Simulation summary

## β-Si3N4(0001) surface with 6.0 NH2 and 6.0 NH groups per nm², Si atom (in ClH3NSi; bonded to H, N and Cl, and to N of the surface) of the adsorbed product of the step N-SiHCl2* + NH3 → N-SiHCl(NH2)* + HCl (earlier: SiHCl3 binds at N-H and loses Cl as HCl), surface concentration Γ = 0.67 nm⁻²
r2SCAN ΔSCF on r2SCAN+rVV10 geometries results
remark: not checked against measurements; the product may have lower forms
Si 2p3/2 core-electron binding energy shift (ΔCEBE) from Si attached to H and 3 Cl in gaseous SiHCl3: -3.44 eV
initial-state part of the Si 2p3/2 shift (relative to Si bonded to H and 3 Cl in gaseous SiHCl3): -2.50 eV
final-state (screening) part of the Si 2p3/2 shift (relative to Si bonded to H and 3 Cl in gaseous SiHCl3): -0.94 eV

## bare amorphous InGaZnO4 substrate, Si atom (in H8NSi3; bonded to 2 H and N, and to O of the surface) of reacted trisilylamine (split into H8NSi3 (on O and Zn) and H (on Ga)), surface concentration Γ = 0.86 nm⁻²
PBEsol ΔSCF on r2SCAN+rVV10 geometries results
remark: not checked against measurements; one small patch, and a learned potential made the glass; other products may be lower
ΔEB(Si 2p3/2) relative to gaseous SiH3(NSi2H6) (reference Si bound to 3 H and N): 0.38 eV

## clean NiSi(010) (Pnma setting, b the shortest axis), Si atom (in SiH2; bonded to 2 H, and to 2 Si and Ni of the surface) of reacted SiH3 (split into SiH2 (on Ni and Si) and H (on Si)), surface concentration Γ = 0.89 nm⁻²
RPBE ΔSCF on r2SCAN+rVV10 geometries results
remark: not checked against measurements; the thin slab distorts; the surface is metastable, as it has a lower form; other products may be lower
ΔBE(Si 2p3/2) vs. Si bonded to 4 H in gas-phase SiH4, after adding the work function Φ of the adsorbate-free surface: -3.06 eV

## hydroxylated (-111) face of monoclinic-phase ZrO2 bearing 4.5 bridging OH groups per square nanometer, Si atom (in C3H9Si; bonded to 3 C, and to O of the surface) of the adsorbed product of the step O-H* + SiMe3(NMe2) → O-SiMe3* + HNMe2, surface concentration Γ = 0.75 nm⁻²
HSE06 ΔSCF on r2SCAN+rVV10 geometries results
remark: not checked against measurements; the product may have lower forms
Si 2p3/2 core-level shift relative to Si bonded to N and 3 C in gas-phase SiMe3(NMe2): -0.38 eV

## Si(100)-(2×1):H with H–Si–Si–H dimers, Si atom (in C3H7Cl2Si; bonded to C and 2 Cl, and to Si of the surface) of the adsorbed product of the step Si-H* + Si(nPr)Cl3 → Si-Si(nPr)Cl2* + HCl, surface concentration Γ = 0.85 nm⁻²
r2SCAN ΔSCF on r2SCAN+rVV10 geometries results
remark: not checked against measurements; the product may have lower forms
core-level Si 2p3/2 binding-energy shift (relative to Si bonded to C and 3 Cl in gaseous Si(nPr)Cl3): -2.73 eV
initial-state part of the Si 2p3/2 shift (relative to Si bonded to C and 3 Cl in gaseous Si(nPr)Cl3): -0.82 eV
final-state (screening) part of the Si 2p3/2 shift (relative to Si bonded to C and 3 Cl in gaseous Si(nPr)Cl3): -1.91 eV

## bare monoclinic HfO2(-111), Si atom (in SiH3; bonded to 3 H, and to 2 Hf of the surface) of reacted Si2H6 (split into SiH3 (on O) and SiH3 (on Hf)), coverage 0.76 per nm²
HSE06 ΔSCF on r2SCAN+rVV10 geometries results
remark: not checked against measurements; other products may be lower
BE(Si 2p3/2) − BE(Si 2p3/2, Si bonded to 3 H and Si in Si2H6 gas): -2.04 eV

## α-cristobalite SiO2(101) with 4.9 single silanols per nm², Si atom (in C2H8NOSi; bonded to H, O and N, and to O of the surface) of the adsorbed product of the step O-SiH(NMe2)2* + H2O → O-SiH(NMe2)(OH)* + HNMe2 (earlier: SiH(NMe2)3 binds at O-H and loses NMe2 as HNMe2), coverage 0.61 per nm²
PBEsol ΔSCF on r2SCAN+rVV10 geometries results
remark: not checked against measurements; the product may have lower forms
core-level Si 2p3/2 binding-energy shift (relative to Si bonded to H and 3 N in gaseous SiH(NMe2)3): 1.34 eV

## amorphous Al2O3 surface with OH at an areal density of 7.2 nm⁻², Si atom (bonded to C and 3 Cl, and to O of the surface) of intact adsorbed Si(nPr)Cl3, surface concentration Γ = 0.90 nm⁻²
HSE06 ΔSCF on r2SCAN+rVV10 geometries results
remark: not checked against measurements; one small patch, and a learned potential made the glass; the surface is metastable, as it has a lower form; at best metastable, as a reacted form is lower; a bond of the surface opens
core-level Si 2p3/2 binding-energy shift (relative to Si bonded to C and 3 Cl in gaseous Si(nPr)Cl3): -0.89 eV